TmAgSe2 in P212121, Tm 3d core level, reference: thulium, in space group 194 by r2SCAN meta-GGA => ΔBE 1.55 eV, core-level shift in the initial-state approximation 0.25 eV, final-state relaxation component of ΔBE 1.30 eV